According to MACE-MPA-0 (machine-learned potential), trigonal In2CS (P3m1) ((0001) biaxial strain, ε∥ = +2%, ε⊥ = 0) has an E_strain of 5.891 meV per atom and an average in-plane stress (tensile positive) of 2.158 GPa.